Simulation summary

Calculations on Ni3V13 (P4/mmm) with MACE-MPA-0 (machine-learned potential) yield a compression modulus of 197 GPa.
Calculations on Ga2Hg2Mn (Fmmm) ((001)-plane biaxial strain: -1.2%) with DFT (PBEsol) (remark: not the ground state) yield a cell length a of 5.831 Å, a b-axis lattice constant of 7.461 Å, a lattice parameter c of 8.936 Å, a mass density of 10.18 g/cm^3, a mean nearest-neighbour distance of 2.487 Å and a minimum distance from Hg to its nearest neighbors of 2.668 Å.
With GFN1-xTB (tight binding), we obtain for MoSeS (C2/m) ((100)-plane biaxial strain: -1%) (remark: doubtful: it relaxed to a cell whose proportions differ from the given one's by over 8%) a hole effective mass mh* harmonically averaged over directions of 1.360 m_e, a strain energy Es of 2.021 meV/atom and an average of the two in-plane principal stresses (tension taken as positive) of -1.741 GPa.
With DFT (PBEsol), we obtain for ZnCd5S5Se (P3m1) a calculated band gap of 0.71 eV.